compound & symmetry & system & method & remark & result \\
\hline
spinel MgGa2O4 & Fd-3m & - & WC & - & calculated minimum direct band gap 2.976 eV \\
SnSi$_{5}$ & P3m1, trigonal & -1.2% biaxial strain parallel to (0001) & r2SCAN & doubtful: the gap is so narrow that the bands may be crossed or inverted & calculated minimum direct band gap 0.805 eV \\
SnGeS2 & P4mm & - & rVV10 & - & lowest optical phonon frequency at Γ (imaginary shown as negative) -89.17 cm-1 \\
Bi$_{2}$RuFeO$_{6}$ & P4/mmm, tetragonal & external pressure of 8 GPa & HSEsol & - & largest on-site spin moment 3.939 μ_B \\
TiNbC$_{2}$ & P4/mmm, tetragonal & - & WC & - & electronic density of states near the Fermi level (within about 0.2 eV) 0.317 states/eV per atom; average Fermi velocity 6.265 10⁵ m/s \\
TiAs & P63/mmc & +4.5% shear strain between [1-100] and [11-20] & PBEsol & - & average nearest-neighbor distance ⟨d$_{NN}$⟩ 2.523 angstrom; shortest bond length from As to its first coordination sphere 2.496 angstrom; longest As bond length in the first coordination shell 2.631 angstrom \\
V4Mn2O9F3 & Amm2 & - & PBE+U & - & atomic volume 10.8 A^3/atom \\
CdPbSeTe & P3m1, trigonal & - & PBE & - & conduction-band effective mass 0.36 m0 \\
In$_{2}$SbBi & R3m, rhombohedral & -0.8% biaxial strain parallel to (0001) & PBE+D3(BJ) & - & E$_{strain}$ 1.136 meV atom⁻¹; mean in-plane stress (negative in compression) -0.628 GPa \\
RbNaHI & P4mm, tetragonal & uniaxial [001] strain of +2% & GW (G0W0@LDA) & - & calculated minimum direct band gap 5.644 eV \\
MnMoP$_{2}$ & P$\bar{3}$m1, trigonal & - & WC & - & net magnetization 0.34 μB/atom \\
TiMoN$_{2}$ & P6$_{3}$/mmc, hexagonal & -2% biaxial strain parallel to (0001) & PET-OMat-S (machine-learned potential) & without LO-TO splitting & ω$_{max}$(Γ) 634 cm-1 \\